When Sr$_{2}$Ti$_{7}$O$_{16}$ (R$\bar{3}$, no. 148) is calculated with r2SCAN, the vibrational free energy at 50 K is 70 meV/atom, the vibrational free energy at 100 K is 69 meV/atom, the vibrational free energy at 200 K is 62 meV/atom, the vibrational free energy at 298 K is 48 meV/atom, the vibrational free energy at 600 K is -30 meV/atom and the vibrational free energy at 1000 K is -189 meV/atom.